Simulation summary

[r2SCAN+rVV10] Sn2H3CPO3Cl2 (P-1): electrons per atom (filled shells, C 2p) = 3.6, band centre from the valence band top (filled shells, C 2p) = -4.58 eV, electrons per atom (filled shells, P 3p) = 1.2, band centre from the valence band top (filled shells, P 3p) = -5.85 eV, electrons per atom (filled shells, O 2p) = 5.0, band centre from the valence band top (filled shells, O 2p) = -3.88 eV
[r²SCAN] FeHf3Ru2 (P4/mmm): volume = 16.4 Å³/atom
[r²SCAN] CdF8Rb3Tl3 (R-3m): formation energy = -2.38 eV/atom
[r²SCAN] Ir2RhZn8 (Immm): formation energy = -0.28 eV/atom
[r²SCAN] CoLiSiTi (F-43m): volume = 11.6 Å³/atom
[r2SCAN+rVV10] Br5CsPu (P-1): band centre from the valence band top (filled shells, Br 4p) = -1.56 eV
[r2SCAN + spin-orbit coupling] CsIO6Sn (P312): valence spin splitting = 3 meV, conduction spin splitting = 0.00 meV
[r2SCAN+rVV10] Ba3I8Sr (I4/mmm): mean Bader basin volume (Ba) = 29.2 Å³, mean Bader basin volume (Sr) = 21.6 Å³, mean Bader basin volume (I) = 51.7 Å³
[r²SCAN] NbO(PO4) (Pna21): distance to the next valence band = 0.00 eV
[r2SCAN+rVV10] ClGdPo (P4/nmm): nearest neighbours (Gd–Cl) = 2.92 Å, nearest neighbours (Gd–Po) = 3.30 Å
[r²SCAN] N5OZr6 (C2/m): interband ε2 (3 eV) = 2.1, interband ε2 (5 eV) = 2.1
[r²SCAN] Er2Mg3Ru (P4/mmm): elastic constant (C11) = 125 GPa, elastic constant (C12) = 22.5 GPa, elastic constant (C13) = 40.0 GPa, elastic constant (C33) = 57.4 GPa, elastic constant (C44) = 45.8 GPa, elastic constant (C66) = 26.5 GPa
[r2SCAN+rVV10] HfK2Se6Y2 (C2/m): electron mass (along b) = 0.38 m_e, electron mass (at 6° from the normal to the bc plane) = 0.75 m_e, electron mass (at 6° from c) = 1.5 m_e
[r2SCAN+U] Ga2GeNiO6 (C2/c): calculated least direct gap = 2.52 eV
[r²SCAN] AcO7Rb2Ta2 (I4/mmm): mean Bader basin volume (Rb) = 24.6 Å³, mean Bader basin volume (Ac) = 19.8 Å³, mean Bader basin volume (Ta) = 9.7 Å³, mean Bader basin volume (O) = 13.8 Å³
[r²SCAN] Al2Cs2GeSi (P4mm): states at the Fermi level = 0.17 per eV per atom